DFT results

## zinc-blende GaP [F-43m], Cd on Ga's site next to a vacancy of Ga
r²SCAN results
remark: Cd_Ga–v_Ga(0) can rearrange into a lower defect; the host may rearrange around Cd_Ga–v_Ga(0); Cd_Ga–v_Ga can rearrange into a lower defect
transition level above valence band (0/-2): 0.77 eV

## sapphire (alumina), zinc–nitrogen complex (Zn_{Al}–N_{O})
PBE0 results
remark: N_O–Zn_Al(+4) may not be converged; the host may rearrange around N_O–Zn_Al(+3)
transition level above valence band (+4/+3): 0.50 eV

## NbS3-I [P-1], As on S's site, site 2i at 0.04 0.13 0.84
r²SCAN+rVV10 with HSE06 band edges results
transition level above valence band (+1/0): 0.58 eV
transition level below conduction band (+1/0): 0.51 eV
transition level above valence band (0/-1): 0.98 eV
transition level below conduction band (0/-1): 0.12 eV

## rutile tin dioxide [P42/mnm, No. 136], indium–gallium complex (In_{Sn}–Ga_{Sn})
HSE06 results
remark: the host may rearrange around Ga_Sn–In_Sn(0)
transition level above valence band (0/-1): 1.00 eV
transition level below conduction band (0/-1): 1.84 eV